Computed values

[r2SCAN meta-GGA] Co3RhSi2 (R-3m) (remark: the magnetic order is undecided): net magnetization = 0.55 Bohr magnetons per atom
[r2SCAN meta-GGA] Ga2GeNi3 (Pnma): net magnetization = 0.00 Bohr magnetons per atom
[r2SCAN+rVV10] As3Fe2Ta (Pmn2_1): net magnetization = 0.00 Bohr magnetons per atom
[r2SCAN meta-GGA] NbRh2Pd (R-3m): net magnetization = 0.00 Bohr magnetons per atom
[HSE06 hybrid DFT] Mn5O8 (C2/m): net magnetization = 0.00 Bohr magnetons per atom
[r2SCAN meta-GGA] LaMn2V (Cmcm): net magnetization = 0.01 Bohr magnetons per atom
[r2SCAN meta-GGA] Cu3O4Zr (P1): net magnetization = 0.02 Bohr magnetons per atom
[r2SCAN meta-GGA] LaO2Zr (Fd-3m): net magnetization = 0.00 Bohr magnetons per atom
[r2SCAN+U] Mg3O8Ti3 (C2/m): net magnetization = 0.00 Bohr magnetons per atom
[r2SCAN meta-GGA] Ba2FeN2 (I4/mmm) (remark: the magnetic order is undecided): net magnetization = 0.00 Bohr magnetons per atom
[r2SCAN meta-GGA] AlCa2W (P-1): net magnetization = 0.00 Bohr magnetons per atom
[r2SCAN meta-GGA] FeO6RuSr2 (P1): net magnetization = 0.00 Bohr magnetons per atom
[r2SCAN meta-GGA] AlLiPt2 (I4/mmm): net magnetization = 0.00 Bohr magnetons per atom
[r2SCAN+U] CuFeO5Rh2 (P-6m2) (remark: the magnetic order is undecided): net magnetization = 0.00 Bohr magnetons per atom
[r2SCAN+U+rVV10] Cl6NiRu (P-31c): net magnetization = 0.00 Bohr magnetons per atom
[GGA-PBEsol] AlB4Fe2Mn2 (Immm): net magnetization = 0.58 Bohr magnetons per atom